Simulation summary

ScAu2 (I4/mmm, tetragonal) by r2SCAN → energy relative to competing phases -94 meV atom⁻¹
Ti4Au2SiC2 (P63/mmc) by r2SCAN → energy relative to competing phases 38 meV atom⁻¹, electronic DOS g(EF) 0.41 per eV per atom
GeAs2O5 (P21) by r2SCAN → energy relative to competing phases 56 meV atom⁻¹
Ga2Al5IrO12 (R3, rhombohedral) by HSE06 (remark: with spin-orbit coupling) → energy relative to competing phases 61 meV atom⁻¹
W7Re2B4C7 (Pmm2) by r2SCAN → energy relative to competing phases 21 meV atom⁻¹, cohesive energy 7.69 eV atom⁻¹, electronic DOS g(EF) 0.22 per eV per atom
Ba4Nd4Cd4HF (I-4, tetragonal) by r2SCAN+rVV10 → energy relative to competing phases 49 meV atom⁻¹, electronic DOS g(EF) 0.71 per eV per atom
SnWO4 (P21/c) by r2SCAN (remark: with spin-orbit coupling) → energy relative to competing phases 31 meV atom⁻¹
KBi2 (P21/m, monoclinic) by r2SCAN+rVV10 → energy relative to competing phases 76 meV atom⁻¹, electronic DOS g(EF) 0.30 per eV per atom
Y7Cu16TaO32 (C2, monoclinic) by r2SCAN+U → energy relative to competing phases 23 meV atom⁻¹
Mn2Ir3Ga (P4/mmm) by r2SCAN (remark: with spin-orbit coupling) → energy relative to competing phases 51 meV atom⁻¹
Mg3Sc6Hf2Te16 (R3m, rhombohedral) by r2SCAN+rVV10 (remark: with spin-orbit coupling) → energy relative to competing phases 31 meV atom⁻¹
Bi3Ge3O11 (Pn-3, cubic) by r2SCAN (remark: with spin-orbit coupling) → energy relative to competing phases 52 meV atom⁻¹
SnO (Pca21) by r2SCAN (remark: with spin-orbit coupling) → energy relative to competing phases 51 meV atom⁻¹
Li2Al2TiSi3O12 (P21) by r2SCAN → energy relative to competing phases 46 meV atom⁻¹, cohesive energy 6.19 eV atom⁻¹
CdZnIn4Se4S4 (F-43m, cubic) by r2SCAN+rVV10 → energy relative to competing phases 10 meV atom⁻¹
Ba2CuScO3Te (P4/nmm, tetragonal) by r2SCAN+rVV10 → energy relative to competing phases 20 meV atom⁻¹
CsTb3Ni2Cu6Si6As2 (P-4m2) by r2SCAN → energy relative to competing phases 67 meV atom⁻¹, electronic DOS g(EF) 0.32 per eV per atom
MnCo2B (Pnma, orthorhombic) by r2SCAN → energy relative to competing phases 16 meV atom⁻¹, electronic DOS g(EF) 0.41 per eV per atom
Cs4B5C25 (Amm2) by r2SCAN → energy relative to competing phases 20 meV atom⁻¹
Y4Mg4ON2Se5BrF (P-1, triclinic) by r2SCAN+rVV10 → energy relative to competing phases 26 meV atom⁻¹
MnFe3AuN4 (R3m) by r2SCAN → energy relative to competing phases 112 meV atom⁻¹, electronic DOS g(EF) 0.31 per eV per atom
K3Y2Sc4Ni4Bi5Se2 (R3m, rhombohedral) by r2SCAN+rVV10 (remark: with spin-orbit coupling) → energy relative to competing phases 72 meV atom⁻¹
MoRe16OsAs42 (Cm, monoclinic) by r2SCAN+rVV10 → energy relative to competing phases 28 meV atom⁻¹, electronic DOS g(EF) 0.23 per eV per atom
KSr7Al4Nb4O24 (P-43m) by r2SCAN → energy relative to competing phases 21 meV atom⁻¹, electronic DOS g(EF) 0.31 per eV per atom